DFT results

## Bi₃Sr₇O₂ (space group I4/mmm), Ba_Sr defect (site 3 of 3), 1-in-14 replacement
r²SCAN+SOC results
DOS near E_F (about ±0.4 eV): 0.421 states/eV per atom

## AlGa₃Pt₄La₂ (space group P-4m2), Pt_La× defect, 30 atoms/cell
r²SCAN results
DOS near E_F (about ±0.4 eV): 0.570 states/eV per atom

## VNb₂Ta₂N₅ (space group P-6m2), Vac_Nb× defect, 40 atoms/cell
SOGGA results
DOS near E_F (about ±0.4 eV): 0.246 states/eV per atom

## VSiGe (space group P3₁12)
GGA-PBEsol results
DOS near E_F (about ±0.4 eV): 0.499 states/eV per atom
enthalpy of mixing ΔH_mix from the P6422 end members VSi₂ and VGe₂: 31.24 meV per atom

## Hf₃Si (space group Pm-3n)
BEEF-vdW results
DOS near E_F (about ±0.4 eV): 1.087 states/eV per atom

## Ag5Zn2Ga4 (space group P-1)
HSE results
DOS near E_F (about ±0.4 eV): 0.232 states/eV per atom

## Zr5Mo (space group P4/mmm), Ta substituting for Zr (next to 4 Mo and 9 Zr), 1 in 20
HSE results
remark: doubtful: the cells may differ in a second way, such as a distortion that only some of them made, so their differences needn't come from the stated change
DOS near E_F (about ±0.4 eV): 1.039 states/eV per atom

## rock-salt NbC (space group Fm-3m), Rh_Nb defect, 1-in-27 replacement
r²SCAN results
DOS near E_F (about ±0.4 eV): 0.393 states/eV per atom

## InSrBa₂ (space group P4/mmm), Eu_Sr defect, 1-in-8 replacement
HSE results
DOS near E_F (about ±0.4 eV): 0.830 states/eV per atom
electron spin polarization in an energy window around E_F: 1.14 %
net spin magnetisation per cell: 7.253 Bohr magnetons
highest spin moment of any atom: 7.195 Bohr magnetons

## TiTaGe (space group I4/mmm)
GGA-PBEsol results
DOS near E_F (about ±0.4 eV): 0.615 states/eV per atom

## TaZrSe₂Te₂ (space group P-3m1), Nb_Ta defect, doped with 8.33% niobium
r²SCAN results
remark: doubtful: the cells may differ in a second way, such as a distortion that only some of them made, so their differences needn't come from the stated change
DOS near E_F (about ±0.4 eV): 0.369 states/eV per atom

## Sc6Zn5Si (space group Cmmm), neutral Sc vacancy (8-fold site), 36-atom cell
r²SCAN results
DOS near E_F (about ±0.4 eV): 0.677 states/eV per atom

## AgMo₇ (space group C2/m), Li_Ag defect, 1-in-4 replacement
HISS results
DOS near E_F (about ±0.4 eV): 0.447 states/eV per atom

## CuSO4 (space group P-42c)
vdW-DF results
DOS near E_F (about ±0.4 eV): 0.497 states/eV per atom
electron spin polarization in an energy window around E_F: -45.94 %
highest spin moment of any atom: 0.552 Bohr magnetons
experimental value: CuSO4 (Pnma): ordered moment = 0.83 μB (for Cu, 4.2 K)

## ScHCl (space group R-3m)
r²SCAN+D3(BJ) results
DOS near E_F (about ±0.4 eV): 0.247 states/eV per atom

## CuNi₄Sc (space group F-43m), V_Cu× defect, 24 atoms/cell
optB88-vdW results
DOS near E_F (about ±0.4 eV): 0.940 states/eV per atom

## Heusler GaNi₂Sc, Hf_Sc defect, 1-in-8 replacement
GGA-PBEsol results
DOS near E_F (about ±0.4 eV): 0.643 states/eV per atom

## InNi₄Y (space group F-43m), Y_In× defect, 24 atoms/cell
HSE results
DOS near E_F (about ±0.4 eV): 0.499 states/eV per atom

## ZnRu₂V (space group Fm-3m), Vac_Ru× defect, 32 atoms/cell
r²SCAN+D3(BJ)-ATM results
DOS near E_F (about ±0.4 eV): 0.759 states/eV per atom

## Ga₂CuRh₄Mn (space group P4/mmm), V_Ga× defect (site 1 of 2), 32 atoms/cell
GGA-PBEsol results
remark: not the ground state
DOS near E_F (about ±0.4 eV): 0.843 states/eV per atom
electron spin polarization in an energy window around E_F: 29.38 %
net spin magnetisation per cell: 12.98 Bohr magnetons
highest spin moment of any atom: 3.173 Bohr magnetons

## HfNb3Mo2N6 (space group P3m1), O substituting for N (site 5 of 6), 4.17% O
HSE results
DOS near E_F (about ±0.4 eV): 0.300 states/eV per atom

## Pt₅S₂Se₃Te₅ (space group P3m1)
r²SCAN+D3(BJ) results
DOS near E_F (about ±0.4 eV): 0.306 states/eV per atom

## Zr₂N₂Te (space group P6₃/mmc)
OFR2 results
DOS near E_F (about ±0.4 eV): 0.102 states/eV per atom

## TiAu2 (space group I4/mmm), Mn substituting for Ti, 1 in 9
GGA-PBEsol results
DOS near E_F (about ±0.4 eV): 0.620 states/eV per atom
electron spin polarization in an energy window around E_F: 13.47 %
net spin magnetisation per cell: 6.008 Bohr magnetons
highest spin moment of any atom: 4.097 Bohr magnetons

## In₆Pd (space group P4/mmm), Inᵢ× defect, 28 atoms/cell
MS-B86bl results
DOS near E_F (about ±0.4 eV): 0.439 states/eV per atom

## Zn₂Pt₄Sc₇Zr (space group C2/m), two dopants in close proximity
HISS results
DOS near E_F (about ±0.4 eV): 0.478 states/eV per atom

## PdTi₅ (space group P4/mmm), Tiᵢ× defect, 24 atoms/cell
r²SCAN+SOC results
DOS near E_F (about ±0.4 eV): 1.038 states/eV per atom

## CuBa₂O₃ (space group Immm), N_O defect (next to 2 Cu), 1-in-15 replacement
DFT-LDA results
DOS near E_F (about ±0.4 eV): 0.194 states/eV per atom

## Pd₇Mn (space group Fm-3m), V_Mn× defect, 32 atoms/cell
HSE12 results
remark: not the ground state
DOS near E_F (about ±0.4 eV): 0.439 states/eV per atom
electron spin polarization in an energy window around E_F: -69.32 %
highest spin moment of any atom: 4.518 Bohr magnetons

## FeRh4AuGa2 (space group P4/mmm)
optB88-vdW results
DOS near E_F (about ±0.4 eV): 0.801 states/eV per atom
electron spin polarization in an energy window around E_F: 2.14 %
highest spin moment of any atom: 3.013 Bohr magnetons

## Zn₄Ir₄Y₃LaCa₄ (space group C2)
r²SCAN results
DOS near E_F (about ±0.4 eV): 0.595 states/eV per atom
enthalpy of mixing ΔH_mix from the Amm2 end members CaLaIrZn and CaYIrZn: 0.902 meV per atom

## Al₄Cu₃PdLa₂ (space group C222)
r²SCAN results
DOS near E_F (about ±0.4 eV): 0.614 states/eV per atom